Computed values

Within GGA-PBEsol, Au2InAlSSe3 (P1, No. 1) is found to have a harmonic average of the effective mass of holes over crystal directions of 0.414 m_e and a median of the optical transition energies of 4.117 eV. ScZn2Ga (Cmcm) (on the lattice of YZn2Ga) was studied in GGA-PBEsol, where its electronic density of states near the Fermi level (within about 0.2 eV) equals 0.371 states/eV per atom. ZrSeS (P-4m2, No. 115) (-0.5% [100] uniaxial strain) was studied in HSE, where its calculated Eg^dir equals 0.743 eV. Within CHGNet 0.3.0+D3(BJ) (machine-learned potential), SbAlCl6 (C2/m, No. 12) (-0.5% biaxial strain parallel to (010)) is found to have a volume per atom of 28 Å^3/atom.